First-principles data

FeMgNbNi (F-43m)
functional: r²SCAN
a-axis lattice constant: 6.018 Å
ρ: 7.063 g/cm³
mean distance to the closest neighbouring atom: 2.606 Å
average distance from Fe to its 8 nearest neighbors: 2.606 Å

CuRbTe3 (C2/c), Zn on the Cu site, 1 out of 6
functional: r²SCAN
a-axis lattice constant: 7.988 Å
lattice parameter b: 10.70 Å
c-axis length: 7.956 Å
mean dopant-site bond length (CN = 5): 2.750 Å
volume change per atom: 1.515 %